thermal ALD of Ru on Ru(0001) from Ru(cod)(CO)3, then NH3, doses: 10 Pa for 2 s then 100 Pa for 10 s, with 5 s purges, cod: 1,5-cyclooctadiene
functional: a mean-field microkinetic model on rev-vdW-DF2 (worse than guessing on published processes)
remark: this model missed its lab check; the model has no sink for the precursor's carbon, so any that stays limits growth; self-limited growth, with solid C favoured; the cycles swing, perhaps falsely, and their mean is taken
net Ru GPC at 400 °C: 0.40 atoms/nm²